DFT results

CH2NH* dissociation to CHNH* + H* at the (0001) surface of ruthenium was studied in harmonic transition-state theory on RPBE//rev-vdW-DF2, where its log10 of the forward rate constant in s⁻¹ at 200 °C equals 12.2, its log10 of the forward rate constant in s⁻¹ at 300 °C equals 12.4, its log10 of the forward rate constant in s⁻¹ at 400 °C equals 12.5, its log10 of the reverse rate coefficient in s⁻¹ per surface site at 300 °C, for unit coverages of the reacting species equals 7.8 and its log₁₀ of the surface reaction probability per collision from the gas phase at 300 °C equals 0.0.

Within harmonic transition-state theory on optB88-vdW//rev-vdW-DF2, the step in which adsorbed CH3NC and adsorbed O react to give adsorbed CH2NC and adsorbed OH on Mo(110) (remark: the same calculation in rev-vdW-DF2 missed its lab check on barriers) is found to have a log10 of the forward rate constant in s⁻¹ at 200 °C, per site at unit coverages of -5.2, a log10 of the forward rate constant in s⁻¹ at 300 °C, per site at unit coverages of -2.1, a log10 of the forward rate constant in s⁻¹ at 400 °C, per site at unit coverages of 0.1 and a log10 of the reverse rate coefficient in s⁻¹ per surface site at 300 °C, for unit coverages of the reacting species of 8.5.

Within harmonic transition-state theory on optB88-vdW//rev-vdW-DF2, the reaction Rh(C2H4)(Cp)* → Rh(Cp)* + C2H4* on Rh(211) (remark: the same calculation in rev-vdW-DF2 missed its lab check on barriers) is found to have a log10 of the forward rate constant in s⁻¹ at 200 °C of 10.8, a log10 of the forward rate constant in s⁻¹ at 300 °C of 11.3, a log10 of the forward rate constant in s⁻¹ at 400 °C of 11.6 and a log10 of the reverse rate coefficient in s⁻¹ per surface site at 300 °C, for unit coverages of the reacting species of 4.3.

Within harmonic transition-state theory on rev-vdW-DF2, the reaction Ir(MeCp)(cod)* → Ir(cyclo[C(CH2)CHCHCHCH])(cod)* + H* on Ir(111) precovered with 0.6 (MeCp) per nm² (1.61 nm² cell, cod: 1,5-cyclooctadiene) (remark: this method missed its lab check on clean surfaces' barriers; may be too fast, as any rise to the separated fragments isn't counted) is found to have a log10 of the forward rate constant in s⁻¹ at 200 °C of 5.4, a log10 of the forward rate constant in s⁻¹ at 300 °C of 6.7 and a log10 of the forward rate constant in s⁻¹ at 400 °C of 7.6.

Within harmonic transition-state theory on r²SCAN+rVV10//rev-vdW-DF2, the reaction SiF3* → SiF2* + F* on Si-terminated hexagonal MoSi2(10-11) (remark: the same calculation in rev-vdW-DF2 missed its lab check on barriers) is found to have a log10 of the forward rate constant in s⁻¹ at 200 °C of 11.9, a log10 of the forward rate constant in s⁻¹ at 300 °C of 12.0, a log10 of the forward rate constant in s⁻¹ at 400 °C of 12.0 and a log10 of the reverse rate coefficient in s⁻¹ per surface site at 300 °C, for unit coverages of the reacting species of 11.7.

Within harmonic transition-state theory on optB88-vdW//rev-vdW-DF2, the reaction CHCHCHC* → CCHCHC* + H* on Si/Ti-terminated C54-TiSi2(131) (axes a < b < c) (remark: the same calculation in rev-vdW-DF2 missed its lab check on barriers) is found to have a log10 of the forward rate constant in s⁻¹ at 200 °C of 3.1, a log10 of the forward rate constant in s⁻¹ at 300 °C of 4.9, a log10 of the forward rate constant in s⁻¹ at 400 °C of 6.1 and a log10 of the reverse rate coefficient in s⁻¹ per surface site at 300 °C, for unit coverages of the reacting species of 8.4.

the reaction SiClF2* → SiF2* + Cl* on Co/Si-terminated CoSi2(110) was studied in harmonic transition-state theory on rev-vdW-DF2 (remark: this method missed its lab check on barriers; the saddle has no imaginary mode on a rigid slab), where its log10 of the forward rate constant in s⁻¹ at 200 °C equals 11.1, its log10 of the forward rate constant in s⁻¹ at 300 °C equals 11.4, its log10 of the forward rate constant in s⁻¹ at 400 °C equals 11.6 and its log10 of the reverse rate coefficient in s⁻¹ per surface site at 300 °C, for unit coverages of the reacting species equals 12.0.